DFT results

DD-PBE0 on HSE06 geometries gives a S–Si defect pair (S_O–Si_Hf) in m-hafnium oxide (charge +1, spin 1/2, on the O site with 4 Hf at a mean 2.20 Å, about C1 symmetry, nucleus: O with 3 Hf at 2.04 to 2.14 Å, 5.04 Å from the atom with the most spin) (remark: this charge is never the stable one) an isotropic part of the ¹⁷O hyperfine tensor of -3.35 MHz, an anisotropic part b of the ¹⁷O hyperfine interaction (A∥ = a_iso + 2b) of -3.18 MHz, a quadrupolar coupling constant χ of oxygen-17 of 0.74 MHz and a Voronoi spin population of the atom of 0.018 electrons.
r2SCAN predicts that an O atom (bonded to 2 In and 1 Ga; 3.14 Å from the defect) at interstitial H (charge -1; as a hydroxyl; nearest metals Ga at 2.6 Å, Ga at 2.6 Å, Ga at 2.8 Å, Ga at 2.8 Å and In at 3.0 Å) in a-InGaO (In:Ga = 1:5) (remark: such values missed their lab check; a learned potential made the glass; the structure isn't a minimum in HSE06; metals trap two of the electrons, and in HSE06 such forms are almost never as stable as charge +1; includes a lasting rearrangement of the glass) has a ¹⁷O C_Q of 5.66 MHz and a η (EFG) of 0.28.
r2SCAN ΔSCF gives a Zn atom (neighbours O at 1.89, 1.92, 2.01 and 2.05 Å; nearest metal In at 2.87 Å) in a-InGaZnO (In:Ga:Zn = 2:1:2) (non-defective cell, melt-quench realization 6) (remark: not checked against measurements; a learned potential made the glass) an EB(Zn 2p) − ⟨EB(Zn 2p, defect-free film)⟩ of -0.01 eV.
ωB97X-D3(BJ) predicts that the gas-phase silylation NbH3Cp2 + SiH4 → NbH2(SiH3)Cp2 + H2 has a molar activation entropy from infinitely separated reactants along the singlet reaction path at 1 bar and 298 K of -137.4 J/(mol K) and a ΔZPVE from the separated reactants to the singlet TS of 0.5 kJ/mol.
r2SCAN predicts that substitutional As on the Ga site at the Ga core of a Lomer dislocation in GaAs (gallium arsenide) [F4̄3m] (Burgers vector 1/2⟨110⟩, line along ⟨110⟩, glide plane (001), core structure: 5/7 ring, one defect per 16.0 Å of line) (remark: this method missed its lab check in Si; the clean dislocation would itself be charged; includes the potential of a charged line, which depends on the cell; the crystal between the cell's cores is strongly sheared) has a defect–dislocation binding energy (>0 attractive), Fermi level 47% up the band gap, core charge +2, bulk charge +1 of 1.86 eV.
optB88-vdW//rev-vdW-DF2 gives the reaction Ru(CH2CHCHCH2)(PhEt)* → Ru(CH2CHCHCH)(PhEt)* + H* on Ru(0001) precovered with 7.5 NH per nm² (1.59 nm² cell, PhEt: ethylbenzene) (remark: the same calculation in rev-vdW-DF2 missed its lab check on clean surfaces' barriers; an adsorbate's ring lies on the surface, and has nearly left its metal; the layer has a lower arrangement that the search missed; the barrier may be far too high, as the path may not begin at the reactant's lowest pose) an activation barrier relative to the adsorbed reactant of 1.18 eV.
PBEsol ΔSCF on HSE06 geometries gives a Si atom (bonded to 1 O at 1.68 Å and 3 Si at 2.32 to 2.36 Å; bonded to the added O; 1.0 Å into the Si from the interface) at a Si dangling bond (backed by three Si, a centre of the Pb family) with added OH (charge 0; 0.7 Å into the Si from the interface) in a stack of (001)Si/Si₄O₅N₂ structure (remark: atoms' shifts narrowly missed their lab check; one small model of the interface; the frozen core made Si's shifts 12% too large in test molecules) a Si 2p core-level shift (CLS) referenced to the same atom in the defect-free cell of 0.63 eV, an initial-state contribution to the Si 2p core-level shift relative to the same atom without the defect of 0.52 eV and a final-state contribution to the Si 2p core-level shift relative to the same atom without the defect of 0.11 eV.
r2SCAN on r2SCAN+rVV10 geometries gives a surface Ti atom (bonded to 5 N and H; 0.1 Å below the adsorbate-free surface's top heavy atom) beside the adsorbed product of the step SiH2(NEt2)2 → SiH2(NEt2)* + NEt2* on bare TiN(100) (coverage 0.86 per nm²) (remark: the program warned about the relaxation's electronic state; the product may have lower forms) a Q_Bader of Ti (ground state) of 1.75 e and a Q_Bader of Ti (final state, incl. core-hole charge) of 1.37 e.